alpha-quartz germanium dioxide, complex formed by an O vacancy defect and substitutional F on the O site, charge 0, spin 1/2, about C1 symmetry, nucleus: Ge with 2 O at 1.78 to 1.79 Å, 2.77 Å from the atom with the most spin by r2SCAN on HSE06 geometries (remark: this charge is never the stable one; the isotropic part lacks core polarization) → isotropic component of the germanium-73 hyperfine tensor -467 MHz, ⁷³Ge dipolar hyperfine constant T (A∥ = a_iso + 2T) -11.9 MHz
diamond-cubic germanium in Fd-3m, P-vacancy complex, at the measured lattice, charge 0, spin 1/2, about Cs symmetry, nucleus: Ge with 4 Ge at 2.44 to 2.49 Å, 5.86 Å from the atom with the most spin, mean of 2 alike by DFT-HSE06 (remark: probably depends on the cell's size; sensitive to the k-mesh; rough, as it's sensitive to the k-mesh; the isotropic part lacks core polarization) → isotropic component of the germanium-73 hyperfine tensor -10.2 MHz, ⁷³Ge dipolar hyperfine constant T (A∥ = a_iso + 2T) -2.24 MHz
zinc-blende Si₀.₅Ge₀.₅ in F-43m, substitutional Fe on the Si site, an ordered alloy, charge -1, spin 5/2, about Td symmetry, nucleus: Ge with 4 Si at 2.39 to 2.40 Å, 6.06 Å from the atom with the most spin, mean of 12 alike by DFT-HSE06 (remark: the ground state is unsure; the isotropic part lacks core polarization) → isotropic component of the germanium-73 hyperfine tensor -1.24 MHz, ⁷³Ge dipolar hyperfine constant T (A∥ = a_iso + 2T) -0.20 MHz